O9Sm2Ti3 [No. 165] by hybrid DFT (HSE06) (remark: 4f levels left out) → calculated lowest direct bandgap 3.94 eV